According to PBEsol+D3, Mg4Zn3O7 [R3m] has a computed smallest direct gap of 2.260 eV. At the HSE06@PBE level, I1 P1 Sn1 [Cm] ([010]–[001] shear strain: +3.38%) shows a computed smallest direct gap of 1.081 eV. At the PBE level, Lu1 Rb1 Se2 [R-3m] (+3% [0001] uniaxial strain) shows a computed smallest direct gap of 2.264 eV. As measured, unstrained GaN (P63mc) has a band gap of 3.36 eV (bulk). According to PBE, wurtzite GaN [P63mc] (-1% uniaxial strain along [0001]) has a computed smallest direct gap of 2.011 eV.